DFT results

r²SCAN+rVV10 gives Ge2SnCl7F (Cm) an effective mass of electrons of 0.73 m_e. rMS-RPBEl gives FeNiCu2 (P4mm) a net magnetization of 0.84 Bohr magnetons per atom.